Calculated properties

[HSE06 hybrid DFT] SnPbGe5Se5Te2 in Imm2 (remark: doubtful: it includes the strain energy of another functional's geometry): mixing energy relative to Sn2Ge5Se5Te2 and Pb2Ge5Se5Te2 in the Imm2 structure = 1.009 meV/atom